Simulation summary

* Sc6Si2C (space group Fm-3m): HSE12s theoretical band gap E$_g$ 0.00 eV
* tetragonal Mg$_2$ZnN$_2$ (space group I4/mmm, tetragonal): HSE06 theoretical band gap E$_g$ 1.34 eV
* monoclinic HfZr$_2$TiTe$_8$ (space group P2/m, monoclinic), sheet, layer count 1: rVV10 theoretical band gap E$_g$ 0.00 eV
* rhombohedral SrCaNiZn (11$\bar{2}$0) surface (space group R3m, rhombohedral), thickness t = 8.3 Å: HISS theoretical band gap E$_g$ 0.00 eV
* orthorhombic Hf$_2$ZrCrN$_4$ (space group Pmmm, orthorhombic): HISS theoretical band gap E$_g$ 0.00 eV
* monoclinic Ba$_2$Pd$_2$SeS$_3$ (space group Pm, monoclinic): WC theoretical band gap E$_g$ 0.18 eV
* Y$_3$Au$_2$Zn$_3$, (010) film, ~10 Å thick, indexed on the ordered crystal's axes: r²SCAN theoretical band gap E$_g$ 0.00 eV
* monoclinic CuIrS$_2$ (110) surface (space group P2$_1$/m, monoclinic), thickness t = 12.2 Å: HSE12 theoretical band gap E$_g$ 2.07 eV
* orthorhombic NbRhNi$_2$ (001) surface (space group Pmmn, orthorhombic), thickness t = 13.8 Å: LDA theoretical band gap E$_g$ 0.00 eV
* trigonal Ti$_2$Ni$_3$Si$_4$ (11$\bar{2}$0) surface (space group P$\bar{3}$m1, trigonal), thickness t = 7.6 Å: r²SCAN theoretical band gap E$_g$ 0.00 eV
* tetragonal Rh$_5$Zn (101) surface (space group P4/mmm, tetragonal), thickness t = 5.2 Å: r²SCAN+D3(BJ)-ATM theoretical band gap E$_g$ 0.00 eV
* tetragonal V$_4$Al$_5$ (001) surface (space group I4/mmm, tetragonal), thickness t = 7.1 Å: HSE06 theoretical band gap E$_g$ 0.00 eV
* tetragonal Ti$_5$InBi$_2$ (space group I4/mcm, tetragonal): HSE06 theoretical band gap E$_g$ 0.00 eV
* tetragonal CaScSe$_2$ (110) surface (space group P4/mmm, tetragonal), thickness t = 5.6 Å: HSE06 theoretical band gap E$_g$ 0.00 eV
* IrAl6Si2 (space group P-62m), (10-10) surface, 11.5 Å film: HSE06 theoretical band gap E$_g$ 0.00 eV
* tetragonal Zr$_4$Mn (110) surface (space group I4/m, tetragonal), thickness t = 11.0 Å: HSE06 theoretical band gap E$_g$ 0.00 eV
* tetragonal WPt$_2$Ni (100) surface (space group I4/mmm, tetragonal), thickness t = 7.6 Å: HSE06 theoretical band gap E$_g$ 0.00 eV
* tetragonal PrMnSi (space group P4/nmm, tetragonal): HSE06 theoretical band gap E$_g$ 0.00 eV
* monoclinic Pd$_8$As$_2$P (100) surface (space group C2/m, monoclinic), thickness t = 6.7 Å: optB88-vdW theoretical band gap E$_g$ 0.00 eV
* orthorhombic Ti$_5$Si$_2$N$_3$ (space group Immm, orthorhombic): WC theoretical band gap E$_g$ 0.00 eV
* tetragonal ordered Cd$_{0.8}$Hg$_{0.2}$Se (100) surface (space group I$\bar{4}$m2, tetragonal), thickness t = 8.6 Å: HSE06 theoretical band gap E$_g$ 1.91 eV
* hexagonal Ca$_3$MnGa$_3$Ge$_2$ (10$\bar{1}$0) surface (space group P$\bar{6}$2m, hexagonal), thickness t = 6.0 Å: HSE06 theoretical band gap E$_g$ 0.00 eV
* titanite-type CaAlSiO$_4$F: HSE06 theoretical band gap E$_g$ 7.23 eV
* tetragonal SrBa$_2$NSb (space group P4/mmm, tetragonal): HSE06 theoretical band gap E$_g$ 0.32 eV